The (100) surface of NaCoF3 (Pnma) (5.6 Å film) was studied in HSEsol (remark: not the ground state), where its electron affinity equals 2.2 eV.
Mg substituting for Mn in MnAl (Pm-3m) (1 in 16) was studied in HSE06 (remark: doubtful), where its net spin magnetic moment per cell equals 54.67 Bohr magnetons.
Within PBEsol, Cr(Mg) in spinel Mg₂VO₄ (on 1 of 16 sublattice sites) is found to have a DOS within ~0.4 eV of EF of 0.357 states/eV per atom, a spin polarisation in the vicinity of the Fermi level of 99.16 %, a net spin magnetic moment per cell of 12 Bohr magnetons and a maximum local spin moment of 2.669 Bohr magnetons.
A slab cut parallel to the (110) plane of YPtPdIn intermetallic (≈12 Å thick, In → Cd substitution at the outermost In sites) was studied in PBEsol, where its computed electronic band gap equals 0.0 eV.